MACE-MPA-0+D3(BJ) (machine-learned potential) run on MoSSe in Cm, #8, 2D sheet, thickness 1 layer finished: E_form = -0.74 eV/atom
PET-OMat-S (machine-learned potential) run on TaNbRu2 in P2/m, #10 finished: E_form = -0.29 eV/atom
GGA-PBE run on Sc2AlBP4 in Cm (remark: doubtful: it includes the strain energy of another functional's geometry) finished: E_form = -0.51 eV/atom
DFT-LDA run on HfTe2 in P63mc (remark: doubtful: it includes the strain energy of another functional's geometry) finished: E_form = -0.80 eV/atom